Computed values

With r2SCAN meta-GGA, we obtain for Ni migration by the interstitial mechanism in Zr (P63/mmc) a magnetic moment of Ni in the lowest-energy state of 0.0 μB, a ΔV_rel (ground state) of 13.6 Å3 and a closest Ni-Zr contact in the lowest-energy structure of 2.39 angstrom.
With LDA on rescaled PBEsol geometries, we obtain for the solute Ni on the (111) surface of Rh (Fm-3m) (unreconstructed, with the B step (close-packed, with a triangular microfacet), on the vicinal (332) surface with terraces 12.3 Å wide, one Ni per 8.0 Å of step, with Ni as an adatom on the terrace, in an hcp hollow) a local magnetic moment on Ni of 0.0 μB.